U2Mn (P6/mmm) | DFT-r2SCAN (remark: doubtful) | lowest optical phonon frequency at Γ (imaginary shown as negative) 125.9 1/cm
Ag2KPSe4 (I222) | SevenNet-l3i5 (machine-learned potential) | lowest optical phonon frequency at Γ (imaginary shown as negative) 19.05 1/cm
Al2SeS (P-3m1) | rev-vdW-DF2 | lowest optical phonon frequency at Γ (imaginary shown as negative) 22.51 1/cm
Co2Ni5Pt5 (C2/m) | EAM (force field) | lowest optical phonon frequency at Γ (imaginary shown as negative) 82.71 1/cm